First-principles data

A neutral N atom on Si's site in clean Si(001)-(2×1) capped with a single atomic layer of P (2.36 nm² surface cell) was studied in HSE06-D3(BJ)//r²SCAN+rVV10 (remark: r2SCAN+rVV10 missed its lab check; includes a rearrangement of the surface), where its energy of the atom in the fourth layer between the dimer rows relative to the ninth layer equals 0.38 eV, its segregation energy from the ninth to the fourth atomic layer (under a dimer row), negative if favourable equals -0.44 eV and its segregation energy from the ninth to the sixth atomic layer, negative if favourable equals 0.04 eV.